DFT results

tetragonal MgZnGeSiAs4 (I-4); MS1; electron effective mass 0.10 m_e
monoclinic Mg6STe5 (C2/m); N12 (remark: doubtful); electron effective mass 0.23 m_e